First-principles data

With hybrid DFT (HSE06), we obtain for a (001)-oriented SiGe surface (Pnnm) (H-terminated 7.9 Å slab) a distance between the slab's top and bottom atomic planes, not counting H of 5.841 Å and a minimum pair distance r_min (H atoms omitted) of 2.337 Å.